Simulation summary

Compound & Symmetry & Case & Method & Remark & Defect formation energy [eV] \\
\hline
In$_{3}$Ga$_{3}$P$_{4}$As$_{2}$ & Pmm2, orthorhombic & neutral $\mathrm{Va_{In}}$ center (next to 2 As and 2 P), 24-atom cell, chemical potentials of the pure elements & GGA-PBEsol & - & 2.24 \\
Y$_{4}$SnN$_{2}$S & P$\bar{6}$m2, hexagonal & neutral $\mathrm{Va_{N}}$ center, 32-atom cell, chemical potentials of the pure elements & DFT-LDA & doubtful: it includes the strain energy of another functional's geometry & 5.33 \\
TiRu4Al3 & I4/mmm & neutral Al vacancy (site 2 of 2), 32-atom cell, from the pure elements & mBEEF & doubtful: it includes the strain energy of another functional's geometry & 5.01 \\
Sr$_{4}$Zn$_{3}$Ge & Pmm2, orthorhombic & neutral $\mathrm{Zn_{i}}$ center, 32-atom cell, chemical potentials of the pure elements & SOGGA11 & doubtful: it includes the strain energy of another functional's geometry & 0.96 \\
CaScCuS$_{2}$Te & Cmcm, orthorhombic & neutral $\mathrm{Va_{Ca}}$ center, 36-atom cell, chemical potentials of the pure elements & r2SCAN meta-GGA & - & 4.01 \\
Cs$_{2}$IrFCl$_{5}$ & I4mm, tetragonal & neutral $\mathrm{Va_{Cl}}$ center (site 1 of 2), 36-atom cell, chemical potentials of the pure elements & r2SCAN meta-GGA & - & 2.09 \\
KBaHgSb & F$\bar{4}$3m, cubic & neutral $\mathrm{Va_{Ba}}$ center, 32-atom cell, chemical potentials of the pure elements & HSE06 hybrid DFT & doubtful: it includes the strain energy of another functional's geometry & 3.33 \\
Y$_{2}$RuCoSi$_{2}$ & P$\bar{4}$m2, tetragonal & neutral $\mathrm{Si_{Co}}$ center, 24-atom cell, chemical potentials of the pure elements & r2SCAN+rVV10 & doubtful: it includes the strain energy of another functional's geometry & 1.19 \\